When cubic Mo (Im-3m) (under uniaxial compression along [100], all other stress components relaxed) is calculated with r²SCAN, the Mo–Mo bond length (most elongated bond, 10% compressive strain) is 3.258 angstrom, the Mo–Mo bond length (most elongated bond, 10.5% compressive strain) is 3.267 angstrom and the Mo–Mo bond length (most elongated bond, 12% compressive strain) is 3.302 angstrom.

When O2 on hydroxylated monoclinic HfO2(-111) with 2.3 terminal and 2.3 bridging OH per nm² (non-dissociative adsorption, θ = 0.76 nm⁻²) is calculated with rev-vdW-DF2//r2SCAN+rVV10 (remark: not checked against measurements), the E_ads (negative for stable adsorption) is -0.20 eV.

When tetragonal Ru2YP2 (I4/mmm) (r2SCAN-optimized geometry) is calculated with HSE, the average Fermi velocity is 7.31 ×10⁵ m/s.

When the dissociation of SiCl(OH)3 into Si(OH)3 and Cl in the gas phase is calculated with CCSD(T)//ωB97X-D3(BJ) (remark: not checked against measurements), the bond dissociation energy at 0 K is 5.09 eV.

We ran DD-RSH-CAM on a substitutional Pb impurity at the Zn site in rhombohedral GaInZnO4 (R3m) (remark: spin-orbit coupling matters here, and is left out; a charge may not be stable; the host's gap may be too wide) and found that its (+2/+1) defect level above the top of the valence band is 3.16 eV, its (+2/+1) defect level below the bottom of the conduction band is 1.31 eV, its (+1/0) defect level above the top of the valence band is 3.34 eV and its (+1/0) defect level below the bottom of the conduction band is 1.13 eV.

We ran PBE0-D3(BJ)//ωB97X-D3(BJ) on dissociative electron attachment to gas-phase SiH2F yielding SiH2⁻ + F (remark: not checked against measurements) and found that its E_th (thermochemical, 0 K) is 4.18 eV.

When an In atom (neighbours O at 2.04, 2.08, 2.08 and 2.17 Å; nearest metal Zn at 3.04 Å; 2.03 Å from the defect) at an O vacancy (charge +1; the missing O was bonded to 3 In; nearest metals In at 1.8 Å, In at 2.0 Å, In at 2.2 Å, In at 3.6 Å and In at 3.6 Å) in indium zinc oxide (amorphous, 5 In per 1 Zn) is calculated with HSE06 on r2SCAN geometries (remark: a learned potential made the glass; this form is never the stable one in HSE06), the s-channel spin population in the atom's projector augmented-wave sphere is 0.008 electrons, the p component of the local spin magnetization in the PAW sphere is 0.012 electrons and the local d spin magnetization in the PAW sphere is 0.011 electrons.

We ran rev-vdW-DF2 on r2SCAN+rVV10 geometries on one Xe atom in amorphous SiOCN with 11% H (modelled as Si40O40N18C10H14) (at one cell's bottleneck, in a ring of 8 Si, 1 C, 2 N and 5 O atoms, centred 2.14 Å from the nearest atom of the undisturbed glass, closest contact Xe to H 2.49 Å) (remark: not checked against measurements; the glass is a bond-switching model) and found that its activation energy for permeation, from the gas phase to the top of the easiest path through the glass is 1.55 eV and its diffusion barrier (highest point on the lowest-barrier path through the glass, relative to the lowest-energy site) is 1.69 eV.

When the dissociation of Ir(cyclo[CCHCHCHCH])* into Ir* and cyclo[CCHCHCHCH]* on the Al/Ir-terminated IrAl(110) surface is calculated with harmonic transition-state theory on rev-vdW-DF2 (remark: this method missed its lab check on barriers), the decadic logarithm of the forward rate coefficient in s⁻¹ at 200 °C is -0.3, the decadic logarithm of the forward rate coefficient in s⁻¹ at 300 °C is 2.1, the decadic logarithm of the forward rate coefficient in s⁻¹ at 400 °C is 3.8 and the 300 °C reverse rate constant per site at unit coverages, log10(k/s⁻¹) is 11.9.

When trimethyl(pyrrolidino)silane adsorbed on amorphous SiO2 with 4.1 Si-CH3 per nm² (non-dissociative adsorption, θ = 0.69 nm⁻²) is calculated with ωB97M-V//r2SCAN+rVV10 (remark: not checked against measurements; one small patch, and a learned potential made the glass), the E_ads (negative for stable adsorption) is -0.76 eV.

We ran ωB97M-V/SMD//B3LYP-D4 on the cleavage of the Y–O bond by H3PO4 in water for the Y(OH)2(H2O)-OY(OH)2(H2O) cluster model of Y2O3 (3 additional explicit waters, etchant concentration 1 mol/L, via initial coordination of the entering group to the metal) (remark: this method missed its lab check; the metal has fewer neighbors than in many solids, so may react far more easily than its film; the metal may hold too few waters; ωB97M-V's barriers on metals are below measured ones; forms with a further bridge, which can be much lower, were left out) and found that its activation free energy at 25 °C (largest rise from the reactants or any earlier minimum) is 52.9 kJ mol⁻¹ and its log10(k_Eyring/s⁻¹) per bond at 25 °C with 1 mol/L etchant is 3.5.

We ran r2SCAN on HSE06 geometries on a substitutional Zn impurity at the Si site in sinoite (Si2N2O) (charge +1, spin 3/2, about C1 symmetry, nucleus: Zn with 1 O at 1.81 Å and 3 N at 1.92 to 1.97 Å, part of the defect, 1.97 Å from the atom with the most spin) (remark: not fully relaxed) and found that its ⁶⁷Zn quadrupolar coupling constant C_Q is -17.1 MHz and its ∫(ρ↑ − ρ↓) dV over the atom's Voronoi cell is 0.069 electrons.

We ran PBE0-D3(BJ)/SMD//B3LYP-D4 on Si-N bond scission by aqueous H2SO4 in Si(NH2)3-NHSiH3 (a model cluster for Si3N4) (reactants plus 3 explicit H2O, preformed etchant complex conc. 1 M, associative mechanism) (remark: this method missed its lab check; probably overstates the barrier, as another protonated group would leave first; ωB97M-V's Si-N barriers are far below those from measured etch rates) and found that its activation free energy at 25 °C (largest rise from the reactants or any earlier minimum) is 59.2 kJ mol⁻¹ and its log10 of the reaction rate per bond in 1/s from the Eyring equation at 25 °C with the preassociated etchant complex at 1 M is 2.4.

When the reaction SiCl3CH3(g) → SiCl2CH3* + Cl* (dissociative adsorption; SiCl2CH3 goes to the C atom and Cl to the Si atom) at an atom of a step's edge and the lower terrace's nearest (bare Si and bare C) on otherwise H-covered 4H-SiC(000-1) with bilayer steps (2.62 nm² cell) is calculated with transition-state theory on HSE06-D3(BJ)//r2SCAN+rVV10 (remark: r2SCAN+rVV10 missed its lab check on barriers), the log₁₀ of the rate of crossing the barrier from the gas, per free site, in s⁻¹, at p = 1 Torr and T = 1100 °C is 1.6, the log₁₀ of the rate of crossing the barrier from the gas, per free site, in s⁻¹, at p = 1 Torr and T = 1350 °C is 1.5, the log₁₀ of the rate of crossing the barrier from the gas, per free site, in s⁻¹, at p = 1 Torr and T = 1600 °C is 1.4, the log10 k_ads→TS (k in s⁻¹) at 1100 °C is 9.9, the log10 k_ads→TS (k in s⁻¹) at 1350 °C is 10.2 and the log10 k_ads→TS (k in s⁻¹) at 1600 °C is 10.3.

We ran r2SCAN-D4//ωB97X-D3(BJ) on the electron-impact fragmentation of RuF(CO)3 gas into the anion RuF(CO)2⁻ and the cation CO⁺ (remark: not checked against measurements) and found that its E_th (thermochemical, 0 K) is 12.46 eV.

When the aqueous equilibrium [Ru(OH)4(H2O)2] + HF ⇌ [RuF(OH)3(H2O)2] + H2O is calculated with ωB97M-V/SMD//B3LYP-D4 with 12 explicit outer waters (remark: not checked against measurements, and ωB97M-V/SMD's mean absolute error on binding constants is 1.8 log units), the log10(K_eq) at T = 25 °C is 2.5 and the standard-state reaction Gibbs free energy (25 °C) is -14.2 kJ mol⁻¹.

We ran RPBE on hexagonal Pd2Si (P-62m) (remark: not checked against measurements) and found that its aa component of the squared intraband plasma frequency, (ħω_p,aa)² is 16.5 eV² and its square of the intraband plasma energy along the c axis is 24.5 eV².

We ran rev-vdW-DF2//r2SCAN+rVV10 on the reaction HfCp2Cl2 → Hf(C5H5)2Cl* + Cl* (HfCp2Cl2 = dichlorobis(cyclopentadienyl)hafnium) at a full inhibitor layer of (dimethylamino)trimethylsilane (bound by SiMe3(NMe2) → SiC5H14N* + ½ H2; 1.9 per nm²) on Ru(0001) (clean surface) (1.57 nm² supercell) (remark: not checked against measurements; an unconfirmed saddle; the inhibitors move aside, over an unknown barrier) and found that its ΔE_TS (vs. separated reactants) is 0.26 eV, its activation energy from the adsorbed state is 0.76 eV and its shift of the transition-state energy by the inhibitor, inhibited less uninhibited surface, each at its best site is 1.98 eV.

When CdMe2 adsorbed on bare Cu(111) (coverage 1.14 per nm², reacted: split into CdCH3 (on Cu) and CH3 (on Cu), 1 Cd-C bond opened) is calculated with rev-vdW-DF2 (remark: the same calculation in r2SCAN+rVV10 missed its lab check; other products may be lower), the reactive chemisorption energy, gas-phase reference (negative = exothermic) is -1.21 eV.

When F loss from SiHF2* to give SiHF* and F* on Si-terminated C49-TiSi2(021) (a axis shortest, b axis longest) is calculated with rev-vdW-DF2 (remark: not checked against measurements), the reaction energy relative to isolated adsorbed species, without coadsorbate interactions is 0.14 eV.

When perovskite SrTiO3:Ba (3 Ba_Sr per 4 f.u.) (lowest arrangement found, (001) film clamped to the lattice of SrMoO3, space group Pm, pseudocubic axes a ≤ b, single domain at 0 K and fixed strain) is calculated with GGA-PBEsol (remark: the same calculation in r2SCAN+rVV10 missed its lab check; functionals disagree over twofold along one direction; for one orientation of the dopants; the cell is polar, so this may be a frozen ferroelectric's response; omits the quantum motion that keeps real SrTiO3 non-polar), the smallest eigenvalue of the static dielectric tensor is 43.3, the principal static dielectric constant ε_2 (ε_1 ≤ ε_2 ≤ ε_3) is 95.3 and the largest principal static dielectric constant is 131.

When the reaction [CH3O3S]* + MoCl5 → Cl* + [CH3O3S]MoCl4 at a full inhibitor layer of methanesulfonic acid (bound by MeSO3H + NH2* → CH3SO3* + NH3; 3.4 per nm²), less one molecule per cell, on amorphous Si3N4 with 4.3×10¹⁴ cm⁻² NH2 and 4.3×10¹⁴ cm⁻² NH (in-plane cell area 1.16 nm², pressure of the gas 10 Pa) is calculated with transition-state theory on optB88-vdW//r2SCAN+rVV10 (remark: not checked against measurements; from a constrained structure, not a true saddle; its edge-sharing tetrahedra may be unusually reactive; one patch of a glass that a learned potential made; the slab has a lower form; with estimated vibrations), the log10 k_fwd (k_fwd in s⁻¹, adsorbed reactant) at 400 °C is -9.0.

We ran transition-state theory on optB88-vdW//r2SCAN+rVV10 on the reaction Ru(CO)3(tmm·H)* + H2 → RuH(CO)3* + tmm·H2 on a-Al2O3 (7.2 OH/nm²) after the reaction O-H* + Ru(tmm)(CO)3 → O-Ru(CO)3(tmm·H)* (in-plane cell area 1.11 nm², pressure of the gas 10 Pa) (remark: not checked against measurements; one patch of a glass that a learned potential made; the precursor's own reaction is doubtful; the slab has a lower form) and found that its log10 k_fwd (k_fwd in s⁻¹, adsorbed reactant) at 250 °C is -2.2.

We ran r2SCAN+rVV10 on a shorted capacitor of polar (Pca21) Hf0.5Zr0.5O2 (001) between Mo(110) electrodes (8 cation planes thick, ordered alloy, bcc Mo strained to fit the film, abrupt single-domain model, polarization counted from cubic fluorite, polarized from bottom to top, with one O vacancy between cation planes 1 and 2 from the bottom, on a site that is fourfold in the bulk, one per 79 Å², neutral cell) (remark: not checked against measurements; the defect is spread over several sites) and found that its uncorrected E_vac relative to O2 at 0 K is 6.02 eV, its Bader electron transfer from the defect to the bottom electrode atoms is 0.56 and its ΔN_e (Bader, defect to top electrode's own atoms) is 0.05.

We ran detailed balance with unit sticking on optB88-vdW//rev-vdW-DF2 on I2 adsorbed at the (011) face of IrSi with Si termination (axis convention b < a < c) (remark: the same calculation in rev-vdW-DF2 missed its lab check on binding energies; some starts fell apart, so it may be short-lived) and found that its log10 of the rate constant for desorption in s⁻¹ at 200 °C is 4.4, its log10 of the rate constant for desorption in s⁻¹ at 300 °C is 6.2 and its log10 of the rate constant for desorption in s⁻¹ at 400 °C is 7.5.

We ran ωB97X-D3(BJ) on the reactant complex of the gas-phase ligand exchange RuCp2 + AlCl3 → RuCpCl + AlCpCl2 (singlet state) and found that its relative entropy at 298 K and 1 bar (vs. separated reactants) is -150.9 J/(mol K) and its Hirshfeld group charge Q of the atoms originating from the first reactant is 0.32 e.

We ran ωB97M-V//r2SCAN+rVV10 with a CCSD(T) cluster correction on the etch step (*Si)Si(OH)3 + H2O(g) + NH3(g) → *SiH + NH3(g) + Si(OH)4(g) (H2O breaking the last Si-Si back bond, with NH3 as the proton's relay; once the site has reacted with 2 H2O) on Si(100)(2×1)-H, one H atop each dimer atom (1.18 nm² surface cell) (remark: not checked against measurements) and found that its initial-state coadsorption energy E_coads for both molecules (negative values indicate binding) is -0.92 eV, its energy of the separated products relative to the separated reactants is -1.10 eV, its reaction energy to the adsorbed products, referenced to the separated reactants, excluding desorption is -1.80 eV and its energy change on desorption of both gaseous products is 0.70 eV.

We ran GGA-PBEsol on Ti-segregated Ru(0001)/TaN(0001) coincidence interface, with TaN in the WC prototype and Ta-terminated (area per solute 1.01 nm², supercell with 16:13 surface cells, rotation angle 13.9°, in-plane strains in TaN of 2.2% and 2.2%) (remark: the same calculation in r2SCAN missed its lab check; an idealized interface, with no sites tried inside the TaN; the conductor would break within itself first) and found that its change in ideal work of separation per segregant atom, Rice-Wang thermodynamic model, segregant on the TaN fracture surface (negative if embrittling) is 1.22 eV.

We ran HSE06 on r2SCAN geometries on Si (Fd-3m) substitutionally doped with 1.5×10²¹ cm⁻³ Tl (3.12 at.%) (periodic charge-neutral doping, pristine r2SCAN lattice constants, SOC not included) (remark: not checked against measurements) and found that its impurity scattering potential for holes (rms matrix element times cell volume) at q = 0.82 Å⁻¹ and 0.32 eV from the valence band edge is 180 eV Å³.

We ran PBEsol ΔSCF on HSE06+D3(BJ) geometries on an O atom (bonded to 2 Hf at 1.94 to 1.99 Å with an angle of 110°; 0.0 Å from the defect's centre; 1.2 Å into the amorphous HfO2 from the interface) at an O dangling bond (backed by two Hf) (charge -1; 1.2 Å into the amorphous HfO2 from the interface) in a stack of amorphous HfO2 on monolayer MoS2 (remark: atoms' shifts narrowly missed their lab check; one small model of the interface) and found that its O 1s core-level shift relative to the same atom in the defect-free structure is -2.30 eV, its initial-state part of the defect-induced O 1s BE shift (same atom, with vs. without the defect) is -1.48 eV and its O 1s ΔBE, final-state part (with defect minus without, same atom) is -0.82 eV.

We ran r2SCAN on HSE06 geometries on a vacancy of O next to a vacancy of O in monoclinic ZrO2 (P21/c) (charge +1, spin 1/2, on the O site with 4 Zr at a mean 2.21 Å and the O site with 3 Zr at a mean 2.09 Å, about C1 symmetry, nucleus: O with 3 Zr at 2.06 to 2.12 Å, 3.63 Å from the atom with the most spin) (remark: in a test radical the isotropic part was over 25% off the all-electron value) and found that its isotropic hyperfine parameter a for ¹⁷O is -8.96 MHz and its ¹⁷O axial hyperfine parameter b with A∥ = a + 2b is -3.01 MHz.

We ran HSE06 on r2SCAN geometries on a Zn atom (neighbours O at 1.86, 1.91 and 1.91 Å; nearest metal Zn at 2.80 Å; 2.41 Å from the defect) at an O vacancy (charge +2; the missing O was bonded to 4 Zn; nearest metals Zn at 1.9 Å, Zn at 2.4 Å, Zn at 2.7 Å, Zn at 2.8 Å and Ga at 3.1 Å) in gallium zinc oxide (amorphous, 1 Ga per 5 Zn) (remark: such values missed their lab check; a learned potential made the glass; includes a lasting rearrangement of the glass) and found that its electric quadrupole interaction constant C_Q(⁶⁷Zn) is 55.3 MHz and its η_Q is 0.14.